First-principles data

| Crystal | Space group | Functional | Remark | Highest-frequency Γ mode without LO–TO splitting [cm⁻¹] |
|---|---|---|---|---|
| ZnAl2S4 | R-3m | MACE-MPA-0+D3(BJ) (machine-learned potential) | without LO-TO splitting | 568 |